At the r²SCAN level, Zn on the In site (site 1 of 2) in orthorhombic Ca₂In₃ (Fdd2) (sublattice concentration 1/18) shows a mean density of states in a window of roughly ±0.4 eV centred on E_F of 0.456 states/eV per atom.
At the OFR2 level, A15 Mo₃Ge shows a mean density of states in a window of roughly ±0.4 eV centred on E_F of 0.497 states/eV per atom.
At the HSE06 level, Sn substituting for Ge in Ta2Ge (I4/mcm) (25% Sn) shows a mean density of states in a window of roughly ±0.4 eV centred on E_F of 0.467 states/eV per atom.
According to r²SCAN+rVV10, Cu2NiAg3Al2 (Pm) has a mean density of states in a window of roughly ±0.4 eV centred on E_F of 0.349 states/eV per atom.
At the GGA-PBEsol level, Sn on the Te site in kotulskite (palladium monotelluride) (P6₃/mmc) (sublattice concentration 1/16) shows a mean density of states in a window of roughly ±0.4 eV centred on E_F of 0.509 states/eV per atom.
According to r²SCAN+SOC, Ti8Al (I4/mmm) has a mean density of states in a window of roughly ±0.4 eV centred on E_F of 1.225 states/eV per atom.
According to GGA-PBEsol, a neutral Au-on-Cu antisite (site 1 of 5) in AuCu5Sn3Bi3 (P3m1) (36-atom cell) has a mean density of states in a window of roughly ±0.4 eV centred on E_F of 0.387 states/eV per atom.
At the rev-vdW-DF2 level, Sn on the Ge site in cubic Sc₄Ge₃ (I4̄3d) (16.7% Sn doping) shows a mean density of states in a window of roughly ±0.4 eV centred on E_F of 0.553 states/eV per atom.